Calculated properties

When 3C-carborundum (F-43m) is calculated with rVV10, the energy relative to the P3m1 phase is -785.5 meV atom⁻¹.

When ordered Si0.5Ge0.5 (P6_3/mmc) is calculated with DFT-r2SCAN (remark: doubtful: it includes the strain energy of another functional's geometry), the energy relative to the P3m1 phase is 440.6 meV atom⁻¹.

When 15R-zinc(II) sulfide (R3m) is calculated with MACE-MPA-0 (machine-learned potential), the energy relative to the P3m1 phase is 0.70 meV atom⁻¹.

We ran PBEsol+D3(BJ) on 6H-germanium carbide (P63mc before relaxation) and found that its energy relative to the P3m1 phase is -0.37 meV atom⁻¹.

When SnGe (F-43m) is calculated with GFN1-xTB (tight binding), the energy relative to the P3m1 phase is -60.36 meV atom⁻¹.

We ran SCAN on CoZnO2 (R-3m) (R-3m before relaxation) (remark: doubtful: it includes the strain energy of another functional's geometry) and found that its energy relative to the P3m1 phase is 75.78 meV atom⁻¹.